Simulation summary

Crystal; Space group; Case; Method; Remark; Calculated band gap [eV]; measured
MgCd₄S₅; R3m; -; revM06; -; 3.76; -
GeS₂; Fdd2; -1.6% uniaxial strain along [010]; DFT-HSE06; -; 3.47; unstrained GeS2 (amorphous): optical gap = 3.07 eV
HgCd₂Mg₂Te₅; Imm2; -0.8% biaxial strain in the (100) plane; DFT-HSE06; -; 1.79; -
CdGe₂O₅; C2/c; -; optB88-vdW; -; 1.67; -
V₂TiWC₄; Pmm2; -; DFT-HSE06; -; 0.00; -
SnNiPdZr; F4̄3m; -; DFT-HSE06; -; 0.00; -
chalcopyrite ZnSiN₂; -; -2% biaxial strain in the (110) plane; DFT-r2SCAN; -; 3.72; -
SnMgPAs; I2₁2₁2₁; -; HSE12; -; 1.93; -
CuPt; Pm3̄m; -; HISS; -; 0.00; -
chalcostibite CuSbS2; Pnma; +2.4% biaxial strain in the (100) plane, other dimensions held; N12-SX; -; 1.37; CuSbS2 (Pnma): optical gap = 1.5 eV (surface oxidised to antimony oxide, optical measurements)
AuKCsP; Ama2; -; r2SCAN+D3(BJ); -; 1.34; -
InAgZr₂; P4/mmm; -; DFT-HSE06; -; 0.00; -
InBa₂O₄; I4/mmm; -; HSEsol; -; 0.00; -
Sn2ZrSe5Te; Cm; -; HSE06+D3(BJ); doubtful; 0.22; -
CuNiWTa; Pmmm; -; DFT-HSE06; -; 0.00; -
La₃C; R3̄m; -; DFT-PBEsol; -; 0.00; -
Al₃NPAs; Imm2; +1% uniaxial strain along [010]; DFT-HSE06; -; 1.24; -
BaNa₂SiTe₄; I4̄2m; -; DFT-HSE06; -; 1.79; -
Ga₄NiMn₃Lu₂; C222; -; DFT (LDA); not the ground state; 0.00; -
Al₅PdY₃; P6̄2m; -; HISS+SOC; -; 0.00; -
InCd₂AgSe₄; I4̄2m; -; vdW-DF3-opt2; doubtful: the gap is so narrow that the bands may be crossed or inverted; 0.05; -
ZnHgTe₂; I4̄2d; at 4.5 GPa; GAM; -; 0.36; -
CdLa₂O₂; I4/mmm; -; vdW-DF-cx; -; 0.00; -
InNiBa; P6̄m2; -; DFT-r2SCAN; -; 0.00; -
Nb₃Ta₂Ti; P4/mmm; -; DFT-r2SCAN; -; 0.00; -
Be₄Ra₂AsP₃; Amm2; -; DFT-r2SCAN; -; 0.67; -
FeMgO₂; I4₁/amd; -; DFT-r2SCAN; doubtful: the run may have ended in a false, metastable or unconverged electronic or spin state; 0.00; -
Pb2CdS3; Immm; -; DFT-HSE06; -; 1.16; -
MgCa₂O₃; Immm; -; r2SCANh; -; 5.68; -
GeSe₂O₈; C2/m; -; DSH+SOC; -; 7.19; -
Hg₄CdMg₂S₇; R3m; +1.5% biaxial strain in the (0001) plane, other dimensions held; DSH; -; 1.37; -
AlAuS₂; P6₃/mmc; -; PBE0; -; 3.15; -